According to PET-OMat-S (machine-learned potential), a Cu-on-Zn substitution (Cu_Zn) in SrLa3Zn2 (P4/mmm, no. 123) (1 in 8) has a substitutional energy of 0.5 eV.

At the SOGGA level, a Ti-on-Hf substitution (Ti_Hf) in HfTaN2 (P-3m1, no. 164) (1 in 9) shows a substitutional energy of -0.2 eV.

At the HSE06 level, Cd substituting for Mg in Mg2GeO4 (Fd-3m) (1 in 16) (remark: doubtful: it includes the strain energy of another functional's geometry) shows a substitutional energy of 4.5 eV.

According to r2SCAN, a Li-on-Cd substitution (Li_Cd) in CsRbCd2Sb2 (P4mm, no. 99) (1 in 8) has a substitutional energy of -0.5 eV.

At the HSE06 level, a Cr-on-vanadium substitution (Cr_V) in TaVGe (P-62m, no. 189) (1 in 9) (remark: doubtful: it includes the strain energy of another functional's geometry) shows a substitutional energy of 1.2 eV.

At the PET-OMat-S (machine-learned potential) level, a Se-on-Cd substitution (Se_Cd) in orthorhombic Cd2SnO4 (1 in 8) shows a substitutional energy of 3.1 eV.

According to r2SCAN+SOC, a Si-on-As substitution (Si_As) in Y5As3 (P-31m, no. 162) (1 in 18) (remark: doubtful: it includes the strain energy of another functional's geometry) has a substitutional energy of 1.2 eV.

According to HSE06, In substituting for Sn in ZnSnAsSb (I212121) (1 in 8) has a substitutional energy of 0.1 eV.

At the r2SCAN level, a N-on-O substitution (N_O) (site 2 of 3) in kagome-staircase Ni3V2O8 (1 in 16) shows a substitutional energy of 4.3 eV.

According to vdW-DF3-opt2, Zn substituting for Al (next to 4 N) in Al3N2As (P63mc) (1 in 24) (remark: doubtful: it includes the strain energy of another functional's geometry) has a substitutional energy of 0.8 eV.

According to r2SCAN+SOC, I substituting for S (site 2 of 2) in Y4CSeS2 (P2/m) (1 in 8) (remark: doubtful: it includes the strain energy of another functional's geometry) has a substitutional energy of 2.2 eV.

According to r2SCAN+SOC, a Ga-on-Sb substitution (Ga_Sb) in PdPt2Sb2 (R-3m, no. 166) (1 in 14) (remark: doubtful: it includes the strain energy of another functional's geometry) has a substitutional energy of 0.0 eV.

At the BLYP level, Au substituting for Cu in Ni2CuAl3 (P4/mmm) (1 in 4) (remark: doubtful: it includes the strain energy of another functional's geometry) shows a substitutional energy of 0.0 eV.

At the OFR2 level, Bi substituting for Si in Ag2CdSiS4 (Pmn21) (1 in 4) (remark: doubtful: it includes the strain energy of another functional's geometry) shows a substitutional energy of 2.5 eV.

At the rev-vdW-DF2 level, a Ga-on-Al substitution (Ga_Al) (next to 6 Al, 2 Nb, 2 Ti and 2 W) in TiNbWAl5 (P4/mmm, no. 123) (1 in 20) (remark: doubtful: it includes the strain energy of another functional's geometry) shows a substitutional energy of 0.2 eV.

At the r2SCAN+rVV10 level, a La-on-Sr substitution (La_Sr) in Sr2Au3Al6 (P31m, no. 157) (1 in 6) (remark: doubtful: it includes the strain energy of another functional's geometry) shows a substitutional energy of -0.7 eV.